TM run on Au3BiSbSn (No. 63) (remark: doubtful: it includes the strain energy of another functional's geometry) finished: energy of mixing from Au3SnSb2 and Au3SnBi2 in the I4/mmm structure = 6.738 meV/atom